Simulation summary

We ran DFT-HSE06 on C on S's site beside C on S's site in the same plane in free-standing monolayer 2H-WS2 (remark: a lower bound, as the guest's own compounds aren't counted; not checked against measurements) and found that its neutral formation energy, W-rich, with C from graphite is 5.13 eV and its neutral formation energy, S-rich, with C from graphite is 7.87 eV.